Computed values

According to r²SCAN, B4Pt2Ta3 (Immm, #71) has a calculated density of 15.76 g cm⁻³, an energy relative to competing phases of 16 meV per atom, a crystal binding energy relative to isolated atoms of 7.42 eV atom⁻¹ and a DOS at the Fermi level of 0.33 per eV per atom.
According to r²SCAN, Ag2GeMgO4 (Pc, #7) has a calculated density of 5.67 g cm⁻³, an energy relative to competing phases of 39 meV per atom and a crystal binding energy relative to isolated atoms of 4.32 eV atom⁻¹.
At the r²SCAN level, Ta3V10S25 (P-3m1) shows a calculated density of 4.24 g cm⁻³, an energy relative to competing phases of 8 meV per atom, a crystal binding energy relative to isolated atoms of 4.92 eV atom⁻¹ and a DOS at the Fermi level of 0.15 per eV per atom.
According to r²SCAN, Ba3O12RbZr4 (Im-3m, #229) has a calculated density of 5.86 g cm⁻³, an energy relative to competing phases of 34 meV per atom, a crystal binding energy relative to isolated atoms of 6.53 eV atom⁻¹ and a DOS at the Fermi level of 0.33 per eV per atom.
At the r²SCAN+rVV10 level, F4MoO2Zn (Pmn21, #31) shows a calculated density of 4.19 g cm⁻³, an energy relative to competing phases of 128 meV per atom and a crystal binding energy relative to isolated atoms of 4.50 eV atom⁻¹.
According to r²SCAN, Pd13S4 (P-42m) has a calculated density of 8.55 g cm⁻³, an energy relative to competing phases of 94 meV per atom, a crystal binding energy relative to isolated atoms of 3.98 eV atom⁻¹ and a DOS at the Fermi level of 0.81 per eV per atom.
According to r²SCAN+rVV10, Ir4Si3As2Te3 (P1) has a calculated density of 10.18 g cm⁻³, an energy relative to competing phases of 38 meV per atom and a crystal binding energy relative to isolated atoms of 5.39 eV atom⁻¹.
At the rev-vdW-DF2 level, bismuth thioiodide (P-3m1, #164) shows a calculated density of 6.25 g cm⁻³ and an energy relative to competing phases of 28 meV per atom. Experimentally, BiSI (paraelectric phase I, Pnma) has a density of 6.75 g/cm³ (X-ray density).
According to r²SCAN, TaOsIrZn (F-43m) has a calculated density of 17.63 g cm⁻³, an energy relative to competing phases of -8 meV per atom, a crystal binding energy relative to isolated atoms of 6.63 eV atom⁻¹ and a DOS at the Fermi level of 0.04 per eV per atom.
At the r²SCAN level, pyrochlore scandium pyrosilicate shows a calculated density of 4.28 g cm⁻³, an energy relative to competing phases of 68 meV per atom and a crystal binding energy relative to isolated atoms of 6.76 eV atom⁻¹. When Sc2Si2O7 (Fd-3m) is measured, the density is 4.28 g/cm³ (pyrochlore).
At the r²SCAN+rVV10 level, Ga3RbTe4 (Pbam, #55) shows a calculated density of 5.06 g cm⁻³, an energy relative to competing phases of 21 meV per atom and a crystal binding energy relative to isolated atoms of 3.10 eV atom⁻¹.
At the r²SCAN+rVV10 level, realgar (arsenic monosulfide) (P21/c, #14) shows a calculated density of 3.55 g cm⁻³, an energy relative to competing phases of 24 meV per atom and a crystal binding energy relative to isolated atoms of 3.21 eV atom⁻¹. In experiments on it, the density is 3.5 g/cm³ (pararealgar, from X-ray cell).
According to r²SCAN+rVV10, Hg9Se (P-1) has a calculated density of 12.36 g cm⁻³, a crystal binding energy relative to isolated atoms of 0.95 eV atom⁻¹ and a DOS at the Fermi level of 0.29 per eV per atom.
At the r²SCAN level, AlCNSi (P3m1, #156) shows a calculated density of 3.24 g cm⁻³, an energy relative to competing phases of 38 meV per atom and a crystal binding energy relative to isolated atoms of 6.09 eV atom⁻¹.
According to r²SCAN, As5Ni6Pb3 (P-3m1, #164) has a calculated density of 9.01 g cm⁻³, an energy relative to competing phases of 66 meV per atom, a crystal binding energy relative to isolated atoms of 3.80 eV atom⁻¹ and a DOS at the Fermi level of 0.38 per eV per atom.
At the r²SCAN level, Na3Nb4O12Sr (Im-3, #204) shows a calculated density of 4.95 g cm⁻³.
According to r²SCAN+rVV10, C5Mg3Mn2N10 (C2/m, #12) has a calculated density of 2.91 g cm⁻³, an energy relative to competing phases of 4 meV per atom and a crystal binding energy relative to isolated atoms of 5.55 eV atom⁻¹.
According to r²SCAN, Cu21Mn3O32P5Si3 (P1, #1) has a calculated density of 4.85 g cm⁻³, an energy relative to competing phases of 131 meV per atom and a crystal binding energy relative to isolated atoms of 4.76 eV atom⁻¹.
According to r²SCAN+U, FeO6Sr2Ti (R-3m, #166) has a calculated density of 5.33 g cm⁻³, an energy relative to competing phases of 12 meV per atom and a DOS at the Fermi level of 0.03 per eV per atom.
At the r²SCAN level, AsPbTaV4W17 (I4mm, #107) shows a calculated density of 16.07 g cm⁻³, an energy relative to competing phases of 85 meV per atom, a crystal binding energy relative to isolated atoms of 7.03 eV atom⁻¹ and a DOS at the Fermi level of 0.47 per eV per atom.
At the LDA level, NiAu31Tl15PbSb2As2P28 (Pm) shows a calculated density of 10.79 g cm⁻³, an energy relative to competing phases of 39 meV per atom and a DOS at the Fermi level of 0.30 per eV per atom.
At the r²SCAN level, Ho2Ge2O7 (Fd-3m) shows a calculated density of 8.09 g cm⁻³.
According to r²SCAN, Cu3NbO6 (Ia-3, #206) has a calculated density of 5.82 g cm⁻³, an energy relative to competing phases of 101 meV per atom and a crystal binding energy relative to isolated atoms of 4.89 eV atom⁻¹.
At the LDA level, TiTcSi (P-62m) shows a calculated density of 7.03 g cm⁻³, an energy relative to competing phases of -202 meV per atom and a DOS at the Fermi level of 0.27 per eV per atom.